Within SevenNet-l3i5 (machine-learned potential), Al4TiC4 (P-3m1) is found to have a V/N of 11 A^3/atom.
Within LDA, NbWS4 (P-6m2) (-0.5% biaxial strain in the (0001) plane) is found to have a V/N of 17 A^3/atom.